Computed values

r²SCAN predicts that a Ge dangling bond (backed by two Si and one Ge) with added SH near the interface of SiO2 on relaxed Si0.25Ge0.75(001) (located in Si0.25Ge0.75, interface 1 at a distance of 1.4 Å) (remark: one site in one model; its depth differs with its charge; this method missed its lab check) has a r(S-H) at charge 0 of 1.343 Å, a harmonic S-H stretching-mode wavenumber (q = 0) of 2675 cm^-1, a S-H stretch wavenumber with anharmonic correction, charge 0 of 2581 cm^-1, a harmonic S-D bond-stretching wavenumber, charge state q = 0 of 1921 cm^-1 and an anharmonic S-D stretching frequency, charge state 0 of 1872 cm^-1.